r2SCAN+rVV10 gives the reaction OH* + EtSH → SEt* + H2O (surface group's replacement) on hydroxylated (0001) surface of wurtzite-type ZnO, bearing 5.6 bridging OH groups per square nanometre (1.08 nm² cell) (remark: the polar slab has an unscreened field; the saddle covers only a later part of the step) a Zn-O distance at the transition state (a bond that the reaction breaks, longest of 3) of 4.10 Å and a lower bound on the transition state's imaginary frequency of 136 cm-1.